Calculated properties

Task: estimate the DFT (PBE) result for CuMnS₂ (R-3m, rhombohedral) (remark: not the ground state).
Answer: magnetization M 1.00 μ_B/atom

Q: What does DFT (PBEsol) give for CuFeSe₂ (P3m1, trigonal) (biaxially strained by -0.75% in the (0001) plane)?
A: The magnetization M is 0.91 μ_B/atom.

Q: What does revPBE+D3(BJ) give for GeO₄Si (P2₁, monoclinic) (biaxially strained by -1.6% in the (001) plane)?
A: The hole effective mass mh* harmonically averaged over directions is 2.671 m0.

Q: What does DFT (PBE) give for BaCd (Pm-3m, cubic)?
A: The density of states N(E) averaged over approximately EF ± 0.2 eV is 0.749 states/eV per atom and the average electron speed at the Fermi level is 5.970 10⁵ m/s.

Q: What does HSE06@PBE give for Mo₂Se₇TeW₂ (Cm, monoclinic) (biaxially strained by +1.5% in the (100) plane)?
A: The calculated minimum direct band gap is 1.477 eV.

Task: estimate the HSEsol result for Ga₃GdO₆ (Cm, monoclinic) (at the lattice parameters of InGa₃O₆).
Answer: largest on-site spin moment 6.758 Bohr magnetons

Task: estimate the rev-vdW-DF2 result for B₄InP₅ (R3m, rhombohedral).
Answer: mass per unit volume 3.642 g/cm³, average nearest-neighbor distance ⟨dNN⟩ 2.020 Å, unit-cell parameter a 3.170 Å, cell parameter along the c axis 49.18 Å and average P-site bond length (first coordination sphere) 1.951 Å

Q: What does rigid-ion Morse (force field) give for Mg₄O₇Zn₃ (C2/m, monoclinic) (C2/m-type order, 52% pairs of dissimilar atoms) (remark: without LO-TO splitting)?
A: The maximum zone-center phonon frequency (no LO-TO splitting) is 684 1/cm.